Simulation summary

- bare RuAl(110), O atom (bonded to Al and 2 Ru of the surface) of reacted N2O (split into N2 (on Ru) and O (on Al and Ru)), coverage 1.00 per nm²: r2SCAN+rVV10 (remark: other products may be lower) adsorbate–surface O–Al bond length 1.79 Å, minimum O–Ru bond distance to the substrate 2.01 Å, longest O–Ru(surf) bond length 2.02 Å, vertical offset Δz from the highest non-H atom of the pre-adsorption surface 1.1 Å
- clean (0001)-oriented α-Al₂O₃ surface, surface O atom (bonded to Al, and to Mo of the adsorbate; 0.7 Å above the adsorbate-free surface's top heavy atom) beside intact adsorbed MoF6, adsorbate coverage of 0.73 per nm²: r2SCAN+rVV10 (remark: partly dissociated, with a bond stretched by over 18%; at best metastable, as a reacted form is lower; a bond of the surface opens) O–Al bond length 1.92 Å, surface–adsorbate O–Mo bond length 1.84 Å
- NiAl(110) (clean surface), O atom (bonded to 2 Al and Ni of the surface) of adsorbed atomic O, adsorbate coverage of 1.08 per nm²: r2SCAN+rVV10 adsorbate–surface O–Al bond length 1.80 Å, adsorbate–surface O–Ni bond length 1.96 Å, vertical offset Δz from the highest non-H atom of the pre-adsorption surface 1.0 Å
- α-cristobalite SiO₂(101) surface with 4.9 single silanol groups per nm², O atom (in C6H19AlHfN3O2; bonded to Al and Hf) of the adsorbed product of the step Al-O-H* + Hf(NMe2)4 → Al-O-Hf(NMe2)3* + HNMe2 (earlier: AlMe3 monomer binds at O-H and loses Me as CH4, then H2O replaces the grafted group's Me with OH, releasing CH4 (twice)), adsorbate coverage of 0.61 per nm²: r2SCAN+rVV10 (remark: the product may have lower forms) O–Al bond length 1.71 Å, O–Hf bond length 1.91 Å, vertical offset Δz from the highest non-H atom of the pre-adsorption surface 2.0 Å